Simulation summary

A surface O atom (bonded to 2 Zr, and to Mo of the adsorbate; 0.2 Å above the adsorbate-free surface's top heavy atom) beside the adsorbed product of the step MoO2Cl2 → MoO2Cl* + Cl* on bare (-111) surface of monoclinic ZrO2 (coverage = 0.75/nm2) was studied in r2SCAN+rVV10 (remark: the product may have lower forms), where its d_min(O–Zr) equals 2.31 Å, its O-Zr bond length (max) equals 2.43 Å and its substrate–adsorbate bond distance d(O–Mo) equals 1.84 Å.